{"compound": "α-Ga2O3", "space_group": "R-3c", "system": "(0001) surface, 9.1 Å film", "method": "HSE06@PBE", "conduction band minimum below the vacuum level [eV]": 3.90, "experimental value": "Ga2O3 (C2/m): electron affinity = 4 eV"}